{"formula": "CsYTeSe", "sg": "R3m", "xc": "r2SCAN+rVV10", "electron density-of-states effective mass [m_0]": 1.4, "CB effective density of states at 300 K [per cm³]": 4.3e+19, "ΔE to next CB [eV]": 1.46, "effective mass (holes) [m_0]": 0.76, "hole density-of-states effective mass [m_0]": 2.8, "effective density of states for holes at T = 300 K [per cm³]": 1.2e+20}